Compound  System  Method  Remark  Result
RuO4 adsorbed on β-Si3N4(0001) with 6.0 NH2 and 6.0 NH per nm²  coverage 0.67 per nm², intact  rev-vdW-DF2//r2SCAN+rVV10  not checked against measurements; the gap nearly closes, so it's sensitive to the cell and method  E_ads (negative for stable adsorption) -0.56 eV
reaction Ir(MeCp)(chd)* + O* → Ir(cyclo[CH2CHCHCHCHCH])(MeCp)* + OH* on Ir(111) precovered with 7.4 O per nm²  1.61 nm² cell, chd: 1,3-cyclohexadiene  r2SCAN+rVV10//rev-vdW-DF2  the same calculation in rev-vdW-DF2 missed its lab check on clean surfaces' barriers; the barrier may be too high, as the path starts above the reactants' lowest state; the clean surface's cell may differ in width  E_TS(covered) − E_TS(clean), both relative to the gas phase 0.48 eV
isolated neutral Be–P atom pair  unrestricted formalism, lowest electronic state obtained  scalar-relativistic Hartree-Fock  unlike r2SCAN's  net number of unpaired spins at a separation of 1.6 Å 3; net number of unpaired spins at a separation of 1.8 Å 3
aqueous cleavage of the Si-Si bond of SiH(OH)-SiH2 in the ring SiH(OH)(SiH2)3 (a cluster model of amorphous silicon) by OH⁻  associative attack at 1 molar etchant, with 3 more water molecules included explicitly  PBE0-D3(BJ)/SMD//B3LYP-D4  this method missed its lab check  Gibbs free energy of the reactant complex relative to the separated reactants at 25 °C -19.2 kJ mol⁻¹; Gibbs free energy of the first transition state (Si-O bond formation) relative to the separated reactants at 25 °C 36.9 kJ mol⁻¹; relative Gibbs energy of intermediate 1 (adduct, 25 °C, separated reactants = 0) -4.3 kJ mol⁻¹; free energy of the second transition state (Si–Si bond breaking) with respect to the isolated reactants at 25 °C -0.3 kJ mol⁻¹; free energy of intermediate 2, with the bond cleaved and a new group on the centre, relative to the isolated reactants at 25 °C -57.0 kJ mol⁻¹; ΔG(TS3, 2 H transfers) vs. separated reactants at 25 °C -41.6 kJ mol⁻¹